First-principles data

According to r2SCAN, ordered Fr₃SeI₀.₅Br₀.₅ (P6̄m2) (biaxial ε_∥ = -1%, (0001) plane) has a lattice parameter a of 8.611 Å, a length of lattice vector c of 9.130 Å, a ρ_calc of 4.823 g/cm³, an average distance from each atom to its closest neighbor of 3.606 Å, a shortest Br–neighbor distance in the first coordination shell of 4.306 Å and a distance from Br to its farthest first-shell neighbor of 4.306 Å.

According to r2SCAN, ordered In₀.₂₅Al₀.₇₅P₀.₅As₀.₅ (Amm2) (uniaxial [100] strain of +2.4%) has a lattice parameter a of 4.104 Å, a unit cell dimension b of 8.042 Å, a length of lattice vector c of 11.22 Å, a ρ_calc of 3.656 g/cm³, an average distance from each atom to its closest neighbor of 2.434 Å and a shortest P–neighbor distance in the first coordination shell of 2.397 Å.

According to r2SCAN, ScAgMo₂O₈ (I4̄m2) (pressure: 7.5 GPa) has a lattice parameter a of 7.045 Å, a length of lattice vector c of 6.204 Å, a ρ_calc of 5.099 g/cm³, an average distance from each atom to its closest neighbor of 1.831 Å and a mean Mo-site bond distance (CN = 4) of 1.761 Å.

At the HSE06 level, In2GaAlP4 (Pm) shows a lattice parameter a of 6.958 Å, a unit cell dimension b of 4.019 Å, a length of lattice vector c of 6.977 Å, a ρ_calc of 4.063 g/cm³, an average distance from each atom to its closest neighbor of 2.412 Å and an angle between the a and c axes of the conventional cell of 109.4 degrees.

At the r2SCAN level, ZrCoSi (P4/nmm) shows a lattice parameter a of 3.738 Å, a length of lattice vector c of 6.398 Å, a ρ_calc of 6.622 g/cm³, an average distance from each atom to its closest neighbor of 2.458 Å and an average nearest-neighbor distance around Zr (CN = 9) of 2.798 Å.

At the HSE06 level, Cs₂LiYI₆ (Fm3̄m) shows a lattice parameter a of 12.03 Å, a ρ_calc of 4.280 g/cm³ and an average distance from each atom to its closest neighbor of 3.255 Å.

According to r2SCAN, ZrRuSb (F4̄3m) has a lattice parameter a of 6.315 Å, a ρ_calc of 8.284 g/cm³, an average distance from each atom to its closest neighbor of 2.734 Å and an average nearest-neighbor distance around Zr (CN = 4) of 2.734 Å.

According to r2SCAN, RbNaMgO₂ (C2/c) (pressure: 20 GPa) has a lattice parameter a of 6.173 Å, a unit cell dimension b of 9.464 Å, a length of lattice vector c of 5.147 Å, a ρ_calc of 4.285 g/cm³, an average distance from each atom to its closest neighbor of 2.092 Å and a shortest Mg–neighbor distance in the first coordination shell of 1.877 Å.

According to r2SCAN, TaW₂B₆ (R3̄m) (uniaxial [112̄0] strain of -1.5%) has a lattice parameter a of 5.281 Å, a length of lattice vector c of 9.963 Å, a ρ_calc of 12.81 g/cm³, an average distance from each atom to its closest neighbor of 1.930 Å, a shortest W–neighbor distance in the first coordination shell of 2.316 Å and a distance from W to its farthest first-shell neighbor of 2.508 Å.

At the r2SCAN level, AlB₂N₃ (I4̄m2) (biaxial ε_∥ = -0.5%, (001) plane) shows a lattice parameter a of 2.699 Å, a length of lattice vector c of 11.92 Å, a ρ_calc of 3.465 g/cm³, an average distance from each atom to its closest neighbor of 1.644 Å, a shortest B–neighbor distance in the first coordination shell of 1.608 Å and a distance from B to its farthest first-shell neighbor of 1.615 Å.

At the r2SCAN level, ordered Zn₀.₄Cd₀.₆Se₀.₄Te₀.₆ (Imm2) (pressure: 2 GPa) shows a lattice parameter a of 4.314 Å, a unit cell dimension b of 4.337 Å, a length of lattice vector c of 30.79 Å, a ρ_calc of 5.814 g/cm³, an average distance from each atom to its closest neighbor of 2.615 Å and a mean Zn-site bond distance (CN = 4) of 2.588 Å.

At the r2SCAN level, CuInSn (F-43m) shows a lattice parameter a of 6.351 Å, a ρ_calc of 7.702 g/cm³, an average distance from each atom to its closest neighbor of 2.750 Å and a shortest Sn nearest-neighbor distance of 2.750 Å.

At the r2SCAN level, Sr₄ZrPb₃O₁₂ (P1̄) (biaxial ε_∥ = -0.8%, (010) plane) shows a lattice parameter a of 5.804 Å, a unit cell dimension b of 5.998 Å, a length of lattice vector c of 8.251 Å, a ρ_calc of 7.258 g/cm³, an average distance from each atom to its closest neighbor of 2.202 Å and a shortest Sr–neighbor distance in the first coordination shell of 2.474 Å.

At the r2SCAN level, ordered Mg₀.₄Zn₀.₆Te (I4̄m2) (uniaxial [110] strain of -0.75%) shows a lattice parameter a of 4.399 Å, a length of lattice vector c of 31.58 Å, a ρ_calc of 4.798 g/cm³, an average distance from each atom to its closest neighbor of 2.686 Å, a shortest Zn–neighbor distance in the first coordination shell of 2.661 Å and a distance from Zn to its farthest first-shell neighbor of 2.664 Å.

According to r2SCAN, HfTiP (P6̄2m) has a lattice parameter a of 6.774 Å, a length of lattice vector c of 3.622 Å, a ρ_calc of 8.907 g/cm³ and an average distance from each atom to its closest neighbor of 2.586 Å.

At the r2SCAN level, Al₂In₂N₂PAs (Pmm2) (biaxial ε_∥ = +2%, (100) plane) shows a lattice parameter a of 3.768 Å, a unit cell dimension b of 7.239 Å, a length of lattice vector c of 5.338 Å, a ρ_calc of 4.762 g/cm³, an average distance from each atom to its closest neighbor of 2.164 Å and a shortest Al–neighbor distance in the first coordination shell of 2.013 Å.